DFT results

DFT (r2SCAN) run on Mn5O8 (C2/m), neutral O interstitial, 26-atom cell (remark: doubtful: this method may have relaxed the cell to another structure than the given one) finished: calculated energy separation between the highest filled and lowest empty states = 0.168 eV
HSE06@PBE run on rhombohedral PbMgSeTe (R3m), neutral Va_Te, 28 atoms per supercell finished: calculated energy separation between the highest filled and lowest empty states = 0.776 eV
optB88-vdW run on tetragonal Cu2InGaSe4 (copper indium gallium selenide) (I-4), Sn_Ga, 1 out of 4 finished: calculated energy separation between the highest filled and lowest empty states = 0.000 eV
DFT-PBE run on rhombohedral germanium (R-3m), neutral O_i, +1.6% biaxial strain in the (111) plane, 32-atom supercell finished: calculated energy separation between the highest filled and lowest empty states = 0.000 eV
r2SCAN+rVV10 run on half-Heusler ScNiSb, neutral Va_Ni, 24 atoms per supercell finished: calculated energy separation between the highest filled and lowest empty states = 0.026 eV
PBE+D3(BJ) run on monoclinic In5GaAs6 (indium gallium arsenide) (Pm) finished: calculated energy separation between the highest filled and lowest empty states = 0.000 eV
GFN1-xTB (tight binding) run on trigonal SnSi5Ge6 (P3m1), Ga_Si (site 3 of 5), 1 out of 15 finished: calculated energy separation between the highest filled and lowest empty states = 0.000 eV
optB86b-vdW run on trigonal WMoS2Te2 (P3m1), As_S (next to 3 Mo), 1 out of 8 finished: calculated energy separation between the highest filled and lowest empty states = 0.000 eV
DFT-PBEsol run on trigonal Ga3AlSb4 (gallium aluminum antimonide) (P3m1) finished: calculated energy separation between the highest filled and lowest empty states = 0.133 eV
DFT (r2SCAN) run on graphite (carbon) (P6_3/mmc) finished: calculated energy separation between the highest filled and lowest empty states = 0.000 eV
rev-vdW-DF2 run on orthorhombic SnGe7 (tin germanide) (Pmm2), As_Sn, 1 out of 4 finished: calculated energy separation between the highest filled and lowest empty states = 0.000 eV
DFT-PBE run on trigonal Ga6P5As (P3m1), neutral Va_P (site 2 of 5), 36 atoms per supercell (remark: doubtful: the moment doesn't fit the electron count, so bands are partly filled on this k-mesh) finished: calculated energy separation between the highest filled and lowest empty states = 0.000 eV
PBE+D3(BJ) run on trigonal InGa3Te2Se2 (P3m1), Sb_Te (next to 3 In), 1 out of 8 (remark: doubtful: the moment doesn't fit the electron count, so bands are partly filled on this k-mesh) finished: calculated energy separation between the highest filled and lowest empty states = 0.000 eV
TPSS run on Ti4AlN3 MAX phase finished: calculated energy separation between the highest filled and lowest empty states = 0.000 eV
DFT-PBEsol run on half-Heusler YAuSn, neutral Y_Au, 24 atoms per supercell finished: calculated energy separation between the highest filled and lowest empty states = 0.000 eV
PBE0 run on Sc4Y2O9 (R3), N substituting for O (site 3 of 5), 11.1% N finished: calculated energy separation between the highest filled and lowest empty states = 3.332 eV, M_tot per cell = 1 μB, highest spin moment of any atom = 0.661 μB
HSE06@PBE run on trigonal GeSiC2 (P3m1), neutral H_i, 36 atoms per supercell (remark: doubtful) finished: calculated energy separation between the highest filled and lowest empty states = 0.812 eV
DFT-PBEsol run on orthorhombic Ge3Si (Pmn2_1) finished: calculated energy separation between the highest filled and lowest empty states = 0.086 eV
DFT-PBE run on SnSiGe2 (R3m), B substituting for Si, 1 in 7 finished: calculated energy separation between the highest filled and lowest empty states = 0.000 eV
HSE06@PBE run on Be4TeO7 (F-43m), neutral Te vacancy, 48-atom cell finished: calculated energy separation between the highest filled and lowest empty states = 2.311 eV, highest spin moment of any atom = 0.501 μB
PBE0@PBE run on α-silicon nitride (P31c), neutral Si_i, 28 atoms per supercell finished: calculated energy separation between the highest filled and lowest empty states = 2.416 eV
DFT-PBE run on AlB3N4 (Cm), Si substituting for N (site 5 of 8), 12.5% Si finished: calculated energy separation between the highest filled and lowest empty states = 0.000 eV
mBJ run on trigonal Se (P3221), neutral H interstitial, 27-atom cell finished: calculated energy separation between the highest filled and lowest empty states = 0.000 eV
DFT (LDA) run on cubic nickel orthosilicate (Fd-3m), Sn_Si, 1 out of 4 finished: calculated energy separation between the highest filled and lowest empty states = 0.186 eV
r2SCAN+rVV10 run on monoclinic arsenic telluride (C2/m) (remark: doubtful) finished: calculated energy separation between the highest filled and lowest empty states = 0.427 eV
DFT-PBE run on trigonal In4GaAlAs6 (indium gallium aluminum arsenide) (P3m1), Si_In (site 3 of 4), 1 out of 12 finished: calculated energy separation between the highest filled and lowest empty states = 0.000 eV
DFT-PBEsol run on trigonal Si3Ge5 (P3m1), P_Ge (site 3 of 5), 20% P doping finished: calculated energy separation between the highest filled and lowest empty states = 0.000 eV
DFT-PBE run on InGaAlAs3 (P1), Hg substituting for Al (site 1 of 2), 1 in 4 finished: calculated energy separation between the highest filled and lowest empty states = 0.000 eV
RPBE run on triclinic Mn-Al compound Mn4Al11 (P-1), Zn_Al (site 3 of 6), 1 out of 22 finished: calculated energy separation between the highest filled and lowest empty states = 0.000 eV
DFT-PBE run on In3GaN4 (Pm) finished: calculated energy separation between the highest filled and lowest empty states = 0.000 eV
WC run on stannite Cu2HgGeS4 (I-42m) finished: calculated energy separation between the highest filled and lowest empty states = 0.019 eV
DFT (LDA) run on orthorhombic Cd3HgS2Se2 (Pmm2), I_Se (next to 2 Cd and 2 Hg), 1 out of 8 finished: calculated energy separation between the highest filled and lowest empty states = 0.000 eV